| Crystal | Space group | System | Method | Remark | Result |
|---|---|---|---|---|---|
| rhombohedral ClY | R-3m, rhombohedral | - | r2SCAN+rVV10 | - | E_form -1.83 eV per atom |
| triclinic Ag7F12Y | P-1, triclinic | - | r²SCAN | - | calculated VBM–CBM gap 0.55 eV |
| RbFe(SO4)2 | P-3 | at 300 K | r2SCAN+U | - | lattice thermal conductivity 1.9 W/mK; isotopically pure κ_ph 1.9 W/mK; phonon thermal conductivity for a grain size of 100 nm 1.6 W/mK; heat-capacity-weighted relative anharmonic linewidth (% of phonon frequency) 3.2 |
| laurionite-type HIOPb | - | negative charge carriers (e⁻) | r2SCAN + SOC | - | S at carrier concentration 1e+19 cm⁻³ and T = 300 K -386 uV/K |
| monoclinic AuBiS2 | P2/c, monoclinic | - | r2SCAN+rVV10 | - | electric field gradient V_zz at Au -49.1 ×10²¹ V/m²; asymmetry parameter of the electric field gradient at Au 0.19 |
| tetragonal GaNi2Y5 | I4/mcm, tetragonal | - | r²SCAN | - | Ga quadrupolar coupling magnitude 10.9 MHz; maximum gallium nuclear quadrupole resonance (NQR) frequency 5.46 MHz |
| Cu2HgSnSe4 | Pmn21 | - | r2SCAN+rVV10 | - | Hg quadrupolar coupling magnitude 26.1 MHz; maximum mercury nuclear quadrupole resonance (NQR) frequency 13.5 MHz |
| orthorhombic Ba2F2Se3Sn | Pnma, orthorhombic | - | r2SCAN+rVV10 and r2SCAN | - | e⁻ polaron binding energy 66 meV; polaron effective mass m*_p (electron) 1.4 m₀ |
| InTaO3 | C2/m | - | r2SCAN + SOC | - | intrinsic Seebeck coefficient along the direction of highest electrical conductivity at 900 K -817 uV/K; undoped Seebeck coefficient along the second-best conducting direction at 900 K 33 uV/K; 900 K undoped thermopower along the axis of third-highest σ -925 uV/K |
| tetragonal AsCuO4 | I41md, tetragonal | - | r2SCAN shifted to the HSE06 gap | - | α_direct at λ = 589 nm 14 per μm |
| non-crystalline Si2N2O | - | F(N) defect | HSE06 | this method failed its lab check in oxides; a learned potential made the glass; the carrier often lies away from the defect | std. dev. of the +1/0 charge transition level (above VBM, over sites) 0.40 eV; std. dev. of the +2/0 charge transition level (above VBM, over sites) 0.26 eV |
| SrPt2ZnSi2 | P-3m1 | - | r²SCAN | - | daylight transmittance of a 10 nm film 36 % |
| zinc-blende Ge0.5Si0.5 | - | - | r²SCAN | signs depend on the cell's orientation | r41 Pockels coefficient 0.09 pm/V |
| tetragonal MoNiPt6 | P4/mmm, tetragonal | - | r²SCAN | - | electric field gradient V_zz at Mo 0.96 ×10²¹ V/m²; Mo quadrupolar coupling magnitude 0.508 MHz; maximum molybdenum nuclear quadrupole resonance (NQR) frequency 0.152 MHz |
| NbV2Al2 | C2/m | - | r²SCAN | The state that began with all its spins parallel has lost its moments, and lies 3.5 meV per spin above this order in r2SCAN, which is far less than parallel spins do in the model. So its spins don't follow the model, and none of these values can be relied on | Néel transition temperature 113 K; maximum magnon propagation speed 100 km s⁻¹; smallest spin wave velocity 43 km s⁻¹ |
| Sc2O3 | R-3c | - | r²SCAN | - | polaron effective mass m*_p (electron) 5.3 m₀ |